## Zn₆Au₄Sr (P6̄m2), Cd_Au center (9-fold site), 8.33% Cd
DFT (r2SCAN) results
mean dopant-site bond length (CN = 9): 2.733 Å
ΔV/V (per-atom volumes): 0.986 %

## RuLaBa₂O₆ (R3̄), Nb_Ba center, 1 in 8
DFT (r2SCAN) results
remark: not the ground state
mean dopant-site bond length (CN = 9): 2.479 Å
ΔV/V (per-atom volumes): -1.170 %